Calculated properties

formula	symmetry	case	method	remark	orientationally averaged specific residual resistivity (dilute limit) [μΩ cm per at.%]
tetragonal Al3Ta	I4/mmm	pair made of O in an interstitial position and an Al monovacancy (O_i–V_Al), empty 2b Al site, TiAl3-type (D0_22) structure	PBEsol + defect scattering theory	not checked against measurements; only the initial slope, as a whole at.% may add far less; spin-orbit coupling would change it; probably only metastable against splitting into two defects	224